Calculated properties

| Compound | Space group | Theory | Energy of formation [eV/atom] |
|---|---|---|---|
| Bi1 La1 O1 Zn1 | P4/nmm | DFT (PBE) | -1.6 |